Computed values

When SrN6 (Fddd) is measured, the formation enthalpy is 1.7 kcal/mol, or 0.0105 eV/atom.
Task: estimate the PBE0 result for SrN6 (No. 70).
Answer: energy of formation -0.1 eV/atom